- HfNi7 (space group Fm-3m): r2SCAN meta-GGA imaginary part of the dielectric constant due to interband transitions at 0.5 eV 77, imaginary part of the dielectric constant due to interband transitions at 0.75 eV 58, imaginary part of the dielectric constant due to interband transitions at 1 eV 61, imaginary part of the dielectric constant due to interband transitions at 1.25 eV 48, imaginary part of the dielectric constant due to interband transitions at 1.5 eV 31, imaginary part of the dielectric constant due to interband transitions at 2 eV 20
- ScCrRh4Al2 (space group P4/mmm): r2SCAN meta-GGA electron occupation of the 3p subshell per aluminum atom 2.2, centroid of the occupied Al 3p PDOS (EF = 0) -3.71 eV
- TaSi (space group Immm): r2SCAN meta-GGA average imaginary part of the interband relative permittivity (800–2500 nm) 32
- RhPt6Zn (space group P4/mmm): r2SCAN meta-GGA atomic volume 14.9 Å³/atom